Calculated properties

Compound & Case & Method & Remark & Thermochemical reaction threshold ΔE(0 K) [eV] \\
\hline
reaction GeHF$_{3}$(g) + e⁻ → GeF$_{3}$⁻(g) + H(g) & - & PBE0-D3(BJ)//ωB97X-D3(BJ) & not checked against measurements & -0.19 \\
loss of H⁻ from SnH$_{2}$I$_{2}$ on gas-phase electron attachment to leave neutral SnHI$_{2}$ & - & ωB97M-V//ωB97X-D3(BJ) & not checked against measurements & 2.15 \\
gas-phase electron-impact dissociative ionization MoBr$_{2}$(CO)$_{4}$ + e⁻ → CO⁺ + MoBr$_{2}$(CO)$_{3}$ + 2e⁻ & - & B2GP-PLYP-D3(BJ)//ωB97X-D3(BJ) & not checked against measurements; a ground state's spin is unsure & 15.00 \\
Cl-atom loss on electron ionization of gaseous ZnCl$_{2}$(OH$_{2}$) (products: ZnCl(OH$_{2}$)⁺ + Cl + 2 e⁻) & - & ωB97M-V//ωB97X-D3(BJ) & not checked against measurements & 11.29 \\
the gas-phase dissociative ionization e⁻ + HfOCl2 → HfOCl⁺ + Cl + 2 e⁻ & - & B2GP-PLYP-D3(BJ)//ωB97X-D3(BJ) & not checked against measurements & 12.60 \\
the gas-phase dissociative ionization e⁻ + AlPhCl2 → AlCl2 + Ph⁺ + 2 e⁻ & - & ωB97M-V//ωB97X-D3(BJ) & not checked against measurements & 12.20 \\
gas-phase dissociative ionization e⁻ + Rh(EtCp)(cod) → Rh(cod)⁺ + EtCp + 2 e⁻ & cod: 1,5-cyclooctadiene & ωB97M-V//ωB97X-D3(BJ) & not checked against measurements & 9.90 \\
gas-phase dissociative electron attachment e⁻ + SiHEt3 → SiEt3⁻ + H & - & B2GP-PLYP-D3(BJ)//ωB97X-D3(BJ) & not checked against measurements & 3.00 \\
gas-phase dissociative ionization e⁻ + IrCp(PMe3) → Ir(PMe3)⁺ + Cp + 2 e⁻ & - & B2GP-PLYP-D3(BJ)//ωB97X-D3(BJ) & not checked against measurements & 9.98 \\
gas-phase dissociative ionization e⁻ + AuMe(PMe3) → Au(PMe3)⁺ + CH3 + 2 e⁻ & - & ωB97M-V//ωB97X-D3(BJ) & not checked against measurements & 8.81 \\
gas-phase dissociative electron attachment e⁻ + Mo(C4H6) → Mo⁻ + 1,3-C4H6 & ligand: butadiene & r2SCAN-D4//ωB97X-D3(BJ) & not checked against measurements; a ground state's spin is unsure & 0.78 \\
the gas-phase dissociative electron attachment e⁻ + GeH2Me2 → GeHMe2 + H⁻ & - & PBE0-D3(BJ)//ωB97X-D3(BJ) & not checked against measurements & 2.90 \\
gas-phase dissociative electron attachment e⁻ + BMe3(OH2) → BMe2(OH2)⁻ (as loosely held pieces) + CH3 & - & B2GP-PLYP-D3(BJ)//ωB97X-D3(BJ) & not checked against measurements & 3.74 \\
gas-phase dissociative ionization e⁻ + MoO2(OEt) → MoO2⁺ + OEt + 2 e⁻ & - & ωB97M-V//ωB97X-D3(BJ) & not checked against measurements; a structure keeps a stray imaginary mode & 13.02 \\
the gas-phase dissociative ionization e⁻ + SiMe3(OH) → SiMe3⁺ + OH + 2 e⁻ & - & CCSD(T)//ωB97X-D3(BJ) & not checked against measurements & 11.88 \\
gas-phase dissociative electron attachment e⁻ + InMePh → InPh⁻ + CH3 & - & ωB97M-V//ωB97X-D3(BJ) & not checked against measurements & 0.70 \\
gas-phase EI fragmentation AlCl(AsH3) + e⁻ → [Al(AsH3)]⁺ + Cl + 2e⁻ & - & ωB97M-V//ωB97X-D3(BJ) & not checked against measurements & 10.40 \\
Br-atom loss on electron ionization of gaseous ZnBr$_{2}$ (products: ZnBr⁺ + Br + 2 e⁻) & - & CCSD(T)//ωB97X-D3(BJ) & not checked against measurements & 12.54 \\
the gas-phase dissociative ionization e⁻ + CF3CHFCHF2 → CF3CHFCHF + F⁺ + 2 e⁻ & parent molecule: 1,1,1,2,3,3-hexafluoropropane & r2SCAN-D4//ωB97X-D3(BJ) & - & 22.33 \\
reaction ReO$_{2}$(NH$_{2}$)(g) + e⁻ → ReO(NH$_{2}$)⁻(g) + O(g) & - & ωB97M-V//ωB97X-D3(BJ) & not checked against measurements; a ground state's spin is unsure & 5.65 \\
gas-phase dissociative ionization e⁻ + SiF3(NEtMe) → SiF2(NEtMe) + F⁺ + 2 e⁻ & - & B2GP-PLYP-D3(BJ)//ωB97X-D3(BJ) & not checked against measurements & 24.29 \\
gas-phase dissociative electron capture by [GeH$_{2}$(thf)] producing a free H atom and [GeH(thf)]⁻ in the form of a weakly bound ion–molecule complex & thf: tetrahydrofuran & CCSD(T)//ωB97X-D3(BJ) & not checked against measurements & 2.24 \\
SiCl⁻ + NH$_{2}$ channel of dissociative attachment to SiCl(NH$_{2}$) in the gas phase & - & r2SCAN-D4//ωB97X-D3(BJ) & not checked against measurements & 2.95 \\
electron-impact fragmentation of MgClI gas into the cation MgCl⁺ and the atomic anion I⁻ & - & B2GP-PLYP-D3(BJ)//ωB97X-D3(BJ) & not checked against measurements & 8.20 \\
the gas-phase dissociative electron attachment e⁻ + CoFCl2 → CoFCl + Cl⁻ & - & CCSD(T)//ωB97X-D3(BJ) & not checked against measurements & -1.52 \\
gas-phase dissociative ionization e⁻ + BCl3(NMe3) → BCl2(NMe3)⁺ + Cl + 2 e⁻ & - & ωB97M-V//ωB97X-D3(BJ) & not checked against measurements & 10.10 \\
electron-impact fragmentation of NF$_{2}$Br gas into the cation NF$_{2}$⁺ and the atomic anion Br⁻ & - & PBE0-D3(BJ)//ωB97X-D3(BJ) & not checked against measurements & 9.38 \\
process TaS(g) + e⁻ → Ta⁺(g) + S(g) + 2e⁻ & - & CCSD(T)//ωB97X-D3(BJ) & not checked against measurements; a large triples correction; a ground state's spin is unsure; an atom's spin-orbit lowering may be too small & 13.11 \\
gas-phase dissociative ionization e⁻ + ZrCl3(OMe) → ZrCl3 + OCH3⁺ (rearranged) + 2 e⁻ & - & CCSD(T)//ωB97X-D3(BJ) & not checked against measurements & 12.26 \\
gas-phase ion-pair formation e⁻ + Cu(OH)(dmap) → Cu(dmap)⁺ + OH⁻ + e⁻ & dmap: 1-dimethylamino-2-propoxo & PBE0-D3(BJ)//ωB97X-D3(BJ) & not checked against measurements & 8.62 \\
SiH$_{3}$⁻ formation from GeH(SiH$_{3}$) by gas-phase DEA with loss of neutral GeH & - & CCSD(T)//ωB97X-D3(BJ) & not checked against measurements & 1.03 \\
electron-impact fragmentation of BBrI gas into the cation BBr⁺ and the atomic anion I⁻ & - & CCSD(T)//ωB97X-D3(BJ) & not checked against measurements & 8.59 \\